Cu$_{2}$SrSi(0 1 2) (Pmmn, #59) was studied in DFT (r2SCAN), where its work function equals 3.5 eV.
AlMo$_{2}$B$_{2}$(3 0 1) (P4/mbm, #127) was studied in DFT (r2SCAN), where its work function equals 4.3 eV.
Within DFT (r2SCAN), the (116) surface of LiTa3Ru4 (I4/mmm) is found to have a work function of 4.2 eV.
Within DFT (r2SCAN), the (21-30) surface of Lu2IrAl3 (P63/mmc) is found to have a work function of 3.5 eV.